Simulation summary

[DD-PBE0 on HSE06 geometries] monoclinic ZrO₂, Y-H pair (Y_Zr–Hᵢ), charge +1, spin 1/2, about C1 symmetry, nucleus: Zr with 7 O at 2.08 to 2.19 Å, 2.08 Å from the atom with the most spin (remark: a lower, rearranged state exists; the isotropic part lacks core polarization): axial hyperfine parameter b of ⁹¹Zr (defined by A∥ = a + 2b) = -0.75 MHz
[PBEsol on HSE06 geometries] HfZrO4 in Pc, Al on Zr's site next to W on Hf's site, polar orthorhombic phase, Hf and Zr in alternate (001) planes, charge 0, spin 1/2, about C1 symmetry, nucleus: Zr with 7 O at 2.03 to 2.31 Å, 3.45 Å from the atom with the most spin (remark: hardly checked against measurements for such a metal; the isotropic part lacks core polarization): axial hyperfine parameter b of ⁹¹Zr (defined by A∥ = a + 2b) = -0.56 MHz